Simulation summary

## Ca2CrO7P (Cm), neutral oxygen vacancy defect (site 1 of 5), 33-atom supercell
HISS results
theoretical gap between filled and empty levels: 1.145 eV
net spin moment of the cell: 5 μB
largest spin moment on one atom: 2.167 μB

## chalcopyrite silver gallium telluride, rhodium substituting for silver, on 1 of 8 sublattice sites
WC results
remark: doubtful: the moment doesn't fit the electron count, so bands are partly filled on this k-mesh
theoretical gap between filled and empty levels: 0.000 eV

## Ag2AsCuS4 (I-4), lead substituting for silver (site 1 of 2), on 1 of 8 sublattice sites
hybrid DFT (HSE06) results
theoretical gap between filled and empty levels: 0.000 eV

## AgPd2S3 (P-3m1), chlorine substituting for sulfur, on 1 of 18 sublattice sites
mBEEF results
theoretical gap between filled and empty levels: 0.000 eV

## Ge10SiSn5 (P3m1), neutral tin vacancy defect (site 4 of 5), 48-atom supercell
SG4 results
theoretical gap between filled and empty levels: 0.000 eV

## Ag2SiSrTe4 (I222)
hybrid DFT (HSE06) results
theoretical gap between filled and empty levels: 0.154 eV

## chalcopyrite CuInS2 (I-42d), Tl substituting for In, 1 in 8
r2SCAN+D3(BJ)-ATM results
theoretical gap between filled and empty levels: 0.189 eV

## Pb4S7SeSn4 (Pm), antimony substituting for tin (site 1 of 4), on 1 of 8 sublattice sites
hybrid DFT (HSE06) results
theoretical gap between filled and empty levels: 0.000 eV

## CdO2Zn (Cm), copper substituting for cadmium (site 2 of 2), 25% Cu doping
DFT (r2SCAN) results
theoretical gap between filled and empty levels: 0.137 eV

## chalcopyrite copper gallium telluride, germanium substituting for gallium, on 1 of 8 sublattice sites
DFT (r2SCAN) results
theoretical gap between filled and empty levels: 0.000 eV

## Cd5MgTe7Zn (R3m), chlorine substituting for tellurium (site 5 of 7), on 1 of 21 sublattice sites
DFT (r2SCAN) results
theoretical gap between filled and empty levels: 0.000 eV

## CuMg2O6Te (P1), neutral oxygen vacancy defect (site 1 of 6), 30-atom supercell
PBEsol0 results
theoretical gap between filled and empty levels: 2.991 eV
net spin moment of the cell: 3 μB
largest spin moment on one atom: 0.773 μB